First-principles data

* In at an Ta site in a-Ta50N32O18, mean over sites: r2SCAN (remark: not checked against measurements; a learned potential made the glass; sites were chosen for an easy hop of the host's atom) ΔE‡ for the hop into a neighboring Ta vacancy 1.13 eV
* La at an Ta site in a-Ta39Al14N47, mean over sites: r2SCAN (remark: not checked against measurements; a learned potential made the glass; sites were chosen for an easy hop of the host's atom) ΔE‡ for the hop into a neighboring Ta vacancy 0.97 eV
* Sb at an Ta site in a-Ru37Ta37N26, mean over sites: PBEsol on r2SCAN geometries (remark: not checked against measurements; a learned potential made the glass; some hops end in hardly any well; only 2 sites gave a value; sites were chosen for an easy hop of the host's atom) ΔE‡ for the hop into a neighboring Ta vacancy 0.80 eV
* Sb at an Ta site in a-Ta50N32O18, mean over sites: r2SCAN (remark: not checked against measurements; a learned potential made the glass; other atoms move most in some hops; only 2 sites gave a value; sites were chosen for an easy hop of the host's atom) ΔE‡ for the hop into a neighboring Ta vacancy 1.49 eV